| compound | symmetry | case | theory | remark | ΔE_f [eV per atom] |
|---|---|---|---|---|---|
| Sc2TiAs3 | I4/mmm | - | LAK | doubtful: it includes the strain energy of another functional's geometry | -1.2 |
| Cd3Mg2O6Zn | P2/m, #10 | - | vdW-DF-cx | doubtful: it includes the strain energy of another functional's geometry | -1.8 |
| NbCr3C4 | Fmm2 | - | rMS-RPBEl | doubtful: it includes the strain energy of another functional's geometry | 0.1 |
| Au6PdTi | C2/m, #12 | - | DFT-HSE06 | doubtful: it includes the strain energy of another functional's geometry | -0.2 |
| Al6NiTi | C2/m, #12 | C2/m order with 83% unlike pairs | DFT-HSE06 | doubtful: it includes the strain energy of another functional's geometry | -0.3 |
| La2OS2 | P4/nmm, #129 | - | rVV10 | - | -2.8 |
| In5AsSb4 | R-3m | - | DFT-r2SCAN | - | -0.1 |
| Al2B2Mn | P4/mbm, #127 | - | SevenNet-0 (machine-learned potential) | - | -0.3 |
| Ag4CoCu3 | Pm, #6 | - | DFT-HSE06 | doubtful: it includes the strain energy of another functional's geometry | 0.2 |
| C26H26I2N2S3 | P-1, #2 | - | TM | doubtful: it includes the strain energy of another functional's geometry | 0.0 |
| Mg3La3IrPd2 | P-62m | - | r²SCAN+rVV10 | - | -0.6 |
| GdMoO4 | I41/amd, #141 | - | DFT-r2SCAN | doubtful: it includes the strain energy of another functional's geometry | -2.8 |
| Al2AuIS3 | Cm, #8 | - | DFT-PBEsol | - | -0.7 |
| I4PbRb2 | C2/m, #12 | - | SCAN | doubtful: it includes the strain energy of another functional's geometry | -1.4 |
| CoNiV2Sb4 | P312 | - | DFT-r2SCAN | - | -0.1 |
| WV3S2Se6 | P3m1 | - | r²SCAN+rVV10 | - | -0.9 |
| MoO5P | C2/c, #15 | - | DFT-PBEsol | - | -2.1 |
| CoMg4 | Ibam, #72 | - | PET-OMat-S (machine-learned potential) | - | 0.1 |
| NiAs-type IrSn | - | - | DFT-HSE06 | - | -0.4 |
| BaAgPO4 | I-4 | - | DFT-HSE06 | - | -2.3 |
| Ge2TaTi6 | P-62m, #189 | - | AM05 | doubtful: it includes the strain energy of another functional's geometry | -0.3 |
| Al2Li | Fm-3m, #225 | - | DFT (LDA) | - | 0.2 |
| Cl6KRbSn | I-4, #82 | - | DFT-r2SCAN | - | -1.7 |
| CoHfSi2Zr | C2/m, #12 | - | PET-OMat-S (machine-learned potential) | - | -0.9 |